1. MnGa2Se4 (space group I-42m, #121), absolute temperature 600 K: r2SCAN median MFP of heat-carrying phonons 41 nm, median group velocity of heat-carrying phonons 2.0 km s⁻¹, median lifetime of heat-carrying phonons 18 ps
2. tetragonal Y2Ge2O7, absolute temperature 600 K: r2SCAN median MFP of heat-carrying phonons 18 nm, median group velocity of heat-carrying phonons 2.9 km s⁻¹, median lifetime of heat-carrying phonons 4.7 ps